Q: What does DFT (LDA) give for the (11-20) facet of Zr4CuC2N in R-3m (8.2 Å film)?
A: The average DOS within approximately ±0.2 eV of the Fermi level is 0.477 states/eV per atom.

Q: What does DFT (r2SCAN) give for the (110) surface of LaBi2Sb2 in Cmcm (8.8 Å film)?
A: The average DOS within approximately ±0.2 eV of the Fermi level is 0.569 states/eV per atom.